First-principles data

Compound  Symmetry  Theory  net magnetization [μB/atom]
CdIn$_4$Sn  Cmmm, no. 65  r²SCAN  0.00
BiSc$_2$Te$_3$  P$\bar{3}$m1, no. 164  r²SCAN+D4  0.00